First-principles data

Within SevenNet-l3i5 (machine-learned potential), ordered Zr0.5Ti0.5O2(100) (space group C2/m) (film 15.4 angstroms in thickness) is found to have a specific surface energy of 1.04 J/m^2. Within DFT (r2SCAN), N3 Ta2 V1(10-11) (space group P-62m) (film 4.8 angstroms in thickness) (remark: doubtful: it includes the strain energy of another functional's geometry) is found to have a specific surface energy of 2.41 J/m^2. bcc Mo(110) (film 8.9 angstroms in thickness) was studied in DFT (LDA), where its specific surface energy equals 3.42 J/m^2. When Mo (bcc, Im-3m) is measured, the mean surface energy is 2.2 J/m². Within PW91, Ge2 Mo1(001) (space group Pnma) (film 8.5 angstroms in thickness) (remark: doubtful: it includes the strain energy of another functional's geometry) is found to have a specific surface energy of 2.20 J/m^2. Within DFT-PBEsol, ordered PbS0.5Se0.5(100) (space group P4/nmm) (film 4.3 angstroms in thickness) is found to have a specific surface energy of 0.25 J/m^2. Within DFT-PBE, wurtzite ZnO(10-10) (space group P6_3mc) (film 11.2 angstroms in thickness) (remark: doubtful: it includes the strain energy of another functional's geometry) is found to have a specific surface energy of 0.91 J/m^2. The (001) surface of PdNiGe (space group P4/nmm) (6.3 Å film) was studied in WC (remark: doubtful: it includes the strain energy of another functional's geometry), where its specific surface energy equals 1.36 J/m^2. rock salt TiN(001) (space group Fm-3m) (film 6.3 angstroms in thickness) was studied in DFT-PBEsol, where its specific surface energy equals 1.49 J/m^2. Within PET-OMat-S (machine-learned potential), the (101) surface of Cu2GeSe4 (space group I-42m) (14.3 Å film) is found to have a specific surface energy of 0.26 J/m^2. Cu2 Y1(100) (space group Imma) (film 6.4 angstroms in thickness) was studied in DFT (LDA) (remark: doubtful: it includes the strain energy of another functional's geometry), where its specific surface energy equals 1.60 J/m^2. Br3 Cs1 Zr1(10-10) (space group P6_3/mmc) (film 13.8 angstroms in thickness) was studied in PET-MAD-S 1.6 (machine-learned potential), where its specific surface energy equals 0.10 J/m^2. Within BLYP, alpha-Ga(100) (film 4.5 angstroms in thickness) (remark: doubtful: it includes the strain energy of another functional's geometry) is found to have a specific surface energy of 0.20 J/m^2. Measurements on Ga (Cmce) find a mean surface energy of 0.767 J/m² (283 to 293 K).